DFT results

InAlPSb in P3m1, #156 by PBE => bulk modulus 52 GPa
BaPbZr2O6 in Amm2 by SevenNet-l3i5 (machine-learned potential) => lowest optical phonon at the zone centre (negative if imaginary) -39.97 cm⁻¹